Calculated properties

compound  symmetry  system  method  remark  result
ordered In0.25Sc0.25Al0.5N  I-4m2  on the lattice of YScAl2N4  DFT (PBEsol)  -  harmonic mean of the directional hole effective masses 0.383 m₀
Fe4Ir  I4/m  +1.2% biaxial strain in the (100) plane  DFT (PBEsol)  -  DOS within ~0.2 eV of EF 0.945 states/eV per atom; spin polarisation in the vicinity of the Fermi level 5.71 %; largest single-site spin moment (m_max) 2.461 μ_B; average of the two in-plane principal stresses (tension taken as positive) 3.686 GPa
La2BiAs  P4/mmm  -  RPA@r2SCAN  -  E_f -1.36 eV/atom
ZrPb  Cmcm  -  DFT (PBEsol)  -  mean atomic volume 24.1 A^3/atom
Ta5Os  P4/mmm  -  DFT (r2SCAN)  -  bulk modulus B 234 GPa
ordered Cd0.125Zn0.875O  P3m1  -  B1WC  -  calculated direct gap Eg,dir 1.532 eV
C7H5NS5  P-1  -  HSE06+D3(BJ)  doubtful: the cells may differ in a second way, such as a distortion that only some of them made, so their differences needn't come from the stated change  calculated direct gap Eg,dir 1.870 eV; harmonic mean of the directional hole effective masses 1.706 m₀
WTiNb2O8  Cm  -  DFT (r2SCAN)  -  DOS within ~0.4 eV of EF 0.223 states/eV per atom
MoRu3Si2  P4/mmm  -  DFT (PBEsol)  -  C33 460.6 GPa; C44 124.4 GPa; Poisson's ratio (Hill) 0.294; polycrystalline longitudinal elastic wave velocity vl 7.001 km/s; vt (polycrystal) 3.779 km/s; elastic Debye temperature θD 534.7 K
Y2SnC  P63/mmc  -  DFT (PBEsol)  -  bulk modulus B 84 GPa
MnGa2  P4/mmm  -  DFT (PBEsol)  -  net magnetization 0.40 Bohr magnetons per atom
Ag2Cu3CoSn2  Pm  -  PET-OMat-S (machine-learned potential)  -  mean atomic volume 15.8 A^3/atom
Hf2CSb  P6_3/mmc  -  vdW-DF-cx  -  mean atomic volume 17.1 A^3/atom
Al2PSb  Pmc21  -  CAM-B3LYP  -  calculated E_gap 4.15 eV
Ba2SrLu4O9  R32  at 15 GPa  DFT (PBEsol)  -  calculated E_gap 3.07 eV
Zn6Te5Se  I222  -  DFT (r2SCAN)  -  mean atomic volume 25.0 A^3/atom